Calculated properties

- MgTi4S8 (space group R-3m): r²SCAN ΔE_f -1.56 eV per atom
- ordered LaGa₁.₅Al₂.₅ (space group Ibam, #72): r²SCAN ΔE_f -0.48 eV per atom
- La₅IrGe₂ (space group Pnma, #62): r²SCAN ΔE_f -0.86 eV per atom
- KLaO₂ (space group P6₃/mmc, #194): r²SCAN ΔE_f -2.86 eV per atom
- PaSnSe₃ (space group P2₁/m, #11): r²SCAN+rVV10 ΔE_f -1.09 eV per atom
- TlFeO₃ (space group Pnma, #62): r²SCAN+U ΔE_f -1.26 eV per atom
- Rb₂Ag₂F₅ (space group P4/mmm, #123): r²SCAN ΔE_f -2.03 eV per atom
- SrRhPtGe2 (space group P4/nmm): r²SCAN ΔE_f -0.85 eV per atom
- Ba₂SrWO₆ (space group I4/m, #87): r²SCAN ΔE_f -2.99 eV per atom
- Ni₂PtAl₃ (space group P3̄m1, #164): r²SCAN ΔE_f -0.79 eV per atom
- Cs₂Np₂PuTe₆ (space group C2/m, #12): r²SCAN+rVV10 ΔE_f -1.36 eV per atom
- CoRh₄Pt (space group P4/mmm, #123): r²SCAN ΔE_f 0.01 eV per atom
- Ti₂VFe (space group P4/mmm, #123): r²SCAN ΔE_f -0.10 eV per atom
- TaCuZnGa (space group Pmmm, #47): r²SCAN ΔE_f -0.15 eV per atom
- Sc2MgPt4Al (space group P4/mmm): r²SCAN ΔE_f -1.16 eV per atom
- CaCo₆Ga₆ (space group Immm, #71): r²SCAN ΔE_f -0.24 eV per atom
- Ni₆Zn₅Al (space group P2/m, #10): r²SCAN ΔE_f -0.33 eV per atom
- Cr₂AlB₂ (space group P4/mbm, #127): r²SCAN ΔE_f -0.37 eV per atom
- Cu2AgGa8 (space group C2/m): r²SCAN ΔE_f 0.09 eV per atom
- MgZnNiF6 (space group P-31c): r²SCAN+U ΔE_f -2.88 eV per atom
- dysprosium ruthenate (space group Fd3̄m, #227): r²SCAN ΔE_f -2.48 eV per atom
- TaIr (space group Pmma): r²SCAN ΔE_f -0.64 eV per atom
- BaAg5Cd (space group I-4m2): r²SCAN ΔE_f -0.15 eV per atom
- B2 ZrCu: r²SCAN ΔE_f -0.12 eV per atom